Computed values

| formula | space group | case | functional | result |
|---|---|---|---|---|
| Pt5InGe | P4/mmm | +0.75% biaxial strain in the (001) plane | DFT-PBEsol | density of states within about 0.2 eV of the Fermi energy 0.513 states/eV per atom; E(ε) − E(0) 1.560 meV/atom; direction-averaged in-plane stress σ_ip (positive for tension) 2.027 GPa |
| AuPtCa2 | Amm2 | uniaxially strained by +1.2% along [100] | vdW-DF2 | density of states within about 0.2 eV of the Fermi energy 0.387 states/eV per atom; mean magnitude of the group velocity on the Fermi surface 6.397 10⁵ m/s; E(ε) − E(0) 0.406 meV/atom; uniaxial stress (tension positive) 0.504 GPa |
| GeCSi6 | Cmm2 | - | OFR2 | density of states within about 0.2 eV of the Fermi energy 0.043 states/eV per atom |
| Fe2Ga | P-3m1 | - | LDA+SOC | density of states within about 0.2 eV of the Fermi energy 0.635 states/eV per atom; largest single-site spin moment (m_max) 2.183 Bohr magnetons; maximum magnitude of the site-projected orbital moment 0.053 Bohr magnetons |